First-principles data

Al1 C2 Ga1 Mn6 [Fm$\bar{3}$m], spin polarisation off; DFT (PBE); cell volume per atom: 11 A^3/atom
Ag1 Mn1 [R$\bar{3}$m]; DFT (PBE) (remark: not the ground state); magnetic moment per atom: 1.9 μ_B/atom
Mo1 S2 Se2 V1 [P$\bar{6}$m2], under an applied pressure of 3 GPa; PBE+D3(BJ); magnetic moment per atom: 0.1 μ_B/atom
Al1 Ga2 In3 S3 Se3 [Cm]; HSE06 hybrid DFT; calculated band gap: 1.7 eV
Ga4 Hg1 S8 Zn1 [C2], under an applied pressure of 1.5 GPa; HSE06@PBE; calculated band gap: 2.7 eV
hexagonal dicobalt germanide [P6$_3$/mmc], under an applied pressure of 5 GPa; r2SCAN meta-GGA; density of states N(E) averaged over approximately E$_F$ ± 0.2 eV: 0.871 states/eV per atom
titanium orthosilicate [C2], +1% (001) biaxial strain; rigid-ion Morse (force field); cell volume per atom: 20 A^3/atom
germanium(II) oxide [P4/nmm]; r2SCAN+rVV10 (remark: doubtful: the cell is unstable against strain in DFT); elastic stiffness constant C$_{11}$: 136.9 GPa; elastic stiffness constant C$_{12}$: 149.3 GPa; elastic stiffness constant C$_{13}$: 13.94 GPa; elastic stiffness constant C$_{33}$: 67.41 GPa; elastic stiffness constant C$_{44}$: 37.02 GPa